C4H8CdO6 in P2_1/c, monoclinic
functional: r2SCAN+rVV10 shifted to the HSE06 gap
refractive index at 589 nm (at 57° from a): 1.57
refractive index at 589 nm (along b): 1.64
refractive index at 589 nm (at 21° from c): 1.70

C14H19N2O2 in Cc, monoclinic
functional: r2SCAN+rVV10 shifted to the HSE06 gap
refractive index at 589 nm (at 38° from c): 1.52
refractive index at 589 nm (at 37° from a): 1.78
refractive index at 589 nm (along b): 1.80

CsCuTc2O8 in P-3, trigonal
functional: r2SCAN shifted to the HSE06 gap
refractive index at 589 nm (across c): 3.58
refractive index at 589 nm (along c): 2.83

CeTh2O6 in P-3m1, trigonal
functional: r2SCAN shifted to the HSE06 gap
refractive index at 589 nm (across c): 2.24
refractive index at 589 nm (along c): 2.23

Ba2ZrSeS3 in Immm, orthorhombic
functional: r2SCAN+rVV10 shifted to the HSE06 gap
refractive index at 589 nm (along a): 2.87
refractive index at 589 nm (along b): 2.98
refractive index at 589 nm (along c): 2.84

FrTl(SO4)2 in R-3, rhombohedral
functional: r2SCAN shifted to the HSE06 gap
refractive index at 589 nm (across c): 1.71
refractive index at 589 nm (along c): 1.74

AcBiOS2 in P4/nmm, tetragonal
functional: r2SCAN shifted to the HSE06 gap + spin-orbit coupling
refractive index at 589 nm (across c): 4.11
refractive index at 589 nm (along c): 3.05

C4H14MnN8O6 in P-1, triclinic
functional: r2SCAN+rVV10 shifted to the HSE06 gap
refractive index at 589 nm (at 15° from b): 1.47
refractive index at 589 nm (at 27° from c): 1.83
refractive index at 589 nm (at 39° from a): 2.24

KZnNpO5 in C2/c, monoclinic
functional: r2SCAN shifted to the HSE06 gap + spin-orbit coupling
refractive index at 589 nm (at 4° from a): 2.14
refractive index at 589 nm (along b): 2.15
refractive index at 589 nm (nearly perpendicular to the ab plane): 2.18

TlYGeBr6 in P312, trigonal
functional: r2SCAN+rVV10 shifted to the HSE06 gap
refractive index at 589 nm (across c): 2.18
refractive index at 589 nm (along c): 2.14

SrMn3(CO3)4 in R32
functional: r2SCAN+U shifted to the HSE06 gap
refractive index at 589 nm (across c): 1.79
refractive index at 589 nm (along c): 1.59

stannite-type Cu2FeSnSe4
functional: r2SCAN shifted to the HSE06 gap
refractive index at 589 nm (across c): 3.00
refractive index at 589 nm (along c): 3.78

ordered LiGaTe1.5Se0.5 in C2, monoclinic
functional: r2SCAN+rVV10 shifted to the HSE06 gap
refractive index at 589 nm (along b): 2.77
refractive index at 589 nm (at 14° from c): 2.80
refractive index at 589 nm (at 13° from a): 2.85

RbCoNpN3 in P-1, triclinic
functional: r2SCAN shifted to the HSE06 gap
refractive index at 589 nm (at 57° from c): 2.63
refractive index at 589 nm (at 35° from b): 2.20
refractive index at 589 nm (at 32° from a): 3.61

C10H14ClNO3 in P2_1, monoclinic
functional: r2SCAN+rVV10 shifted to the HSE06 gap
refractive index at 589 nm (at 47° from a): 1.61
refractive index at 589 nm (along b): 1.73
refractive index at 589 nm (at 26° from c): 1.78

C7H6O2 in P2_1/c, monoclinic
functional: r2SCAN+rVV10 shifted to the HSE06 gap
refractive index at 589 nm (along c): 1.54
refractive index at 589 nm (perpendicular to the bc plane): 1.95
refractive index at 589 nm (along b): 2.14